As measured, MgFe2O4 (Fd-3m) has a formation enthalpy of -1438 kJ/mol (298 K). When spinel magnesium ferrite is calculated with r²SCAN+U, the E$_{form}$ is -2.07 eV per atom.

We ran HSE06 on orthorhombic NaLuMg$_{6}$S$_{8}$ (Immm) and found that its magnetic moment per atom is 0.00 μ_B/atom.

We ran r²SCAN+rVV10 on the (11-3) surface of K2PrSbS4 (P21) and found that its E$_{surf}$ is 0.44 J/m^2.

When tetragonal Hf$_{2}$TiN$_{3}$ (I4/mmm) is calculated with r2SCAN, the magnetic moment per atom is 0.00 μ_B/atom.

We ran PBEsol on trigonal AlSiCN (P3m1) and found that its E$_{form}$ is -0.83 eV per atom.

We ran Boltzmann equation in PET-OMat, on a structure that the potential relaxed and DFT didn't on CdFe2O4 (Fd-3m) (temperature: 300, grain: 50) and found that its direction-averaged κ$_{L}$ for 50 nm grains at 300 K from the phonon BTE with an MLIP is 4.69 W m-1 K-1.

We ran r2SCAN on a (0001)-oriented trigonal SnSb$_{4}$As$_{3}$ surface (P$\bar{3}$m1) and found that its E$_{surf}$ is 0.07 J/m^2.

We ran r²SCAN+rVV10 on tetragonal ZnCoS$_{2}$ (P$\bar{4}$m2) and found that its bulk modulus is 78 GPa.

When tetragonal TiCuAl$_{4}$ (I4/mmm) is calculated with PBEsol, the bulk modulus is 117 GPa.

When tetragonal beryllium arsenide (Be$_{3}$As$_{2}$) (I$\bar{4}$2d) (temperature: 300, bands: hse06, carriers: electrons, doping: 19) is calculated with strained cells' stresses (r²SCAN+rVV10), the longitudinal modulus M passed to AMSET is 170 GPa.

When rhombohedral Zr$_{3}$Mo$_{3}$SiC$_{5}$ (R3m) is calculated with r²SCAN with the coupling to phonons, the electronic specific heat coefficient γ calculated with r2SCAN is 13.97 mJ/(mol K²).

When ZnSnTeO6 (P42nm) is calculated with DD-r²SCANH with spin-orbit coupling, the DD-r2SCANH minimum direct gap minus fundamental gap is 0.00 eV.

We ran r²SCAN+U on orthorhombic nickel chromate (NiCrO$_{4}$) (Cmcm) and found that its computed bandgap energy is 2.20 eV.

When trigonal SrGaSn (P3m1) is calculated with LDA, the crystallographic density D$_{x}$ is 5.71 g/cm^3, the formation energy with respect to competing phases is 40 meV per atom and the total DOS at the Fermi energy is 0.41 per eV per atom.

When a (001)-oriented monoclinic Pb$_{4}$Sn$_{2}$TaSbO$_{13}$ surface (P2$_{1}$) is calculated with r2SCAN (remark: perhaps lowered by a distortion), the E$_{surf}$ is 1.00 J/m^2.

We ran r2SCAN on tetragonal InNb$_{2}$O$_{4}$F$_{2}$ (I4$_{1}$/amd) and found that its E$_{form}$ is -2.53 eV per atom.